Computed values

crystal, space group, functional, remark, energy of formation [eV/atom]
MgCoAu2B, P4/mmm, HSE06, -, -0.04
Y-Rh-Ga-Pb compound YRh2GaPb, P4/nmm, HSE06, doubtful: it relaxed to a cell whose proportions differ from the given one's by over 8%, -0.70
ZnGeSb, P-3m1, HSE06, doubtful: it includes the strain energy of another functional's geometry, 0.06
Ag-Ni-In compound Ag12NiIn3, P4/mmm, SevenNet-l3i5 (machine-learned potential), -, 0.02
SrPtP6, C2/m, PBEsol, -, -0.47
Sr4BiSbBr2, P2_1/m, LAK, doubtful: it includes the strain energy of another functional's geometry, -1.59
hafnium scandium cobalt antimonide Hf3Sc3CoSb2, P-62m, PBEsol, -, -0.60
HfV2C2, R-3m, MS-PBEl, doubtful: it includes the strain energy of another functional's geometry, -0.60